{"formula": "clean Cu(111) vs. SiOCH modelled as methylated a-SiO2 with 2.8 Si-CH3/nm² and 1.4 OH/nm²", "case": "initial uptake of bis(cyclopentadienyl)cobalt after the inhibitor (dimethylamino)trimethylsilane (100 Pa; a full layer wherever it stays), P_prec = 10 Pa", "xc": "transition-state theory on r²SCAN+rVV10 (no better than guessing on published processes)", "remark": "this method missed its lab check on sticking probabilities; first steps on ideal surfaces, not a film's selectivity; one patch of a glass that a learned potential made; the slab may have a lower form; this approach missed its lab check on selectivity; uptake on Cu(111) may be too high", "log10 of the uptake rate ratio of Cu(111) to SiOCH at 150 °C": 14.4, "log10 of the uptake rate ratio of Cu(111) to SiOCH at 250 °C": 11.3, "log10 of the uptake rate ratio of Cu(111) to SiOCH at 350 °C": 9.3}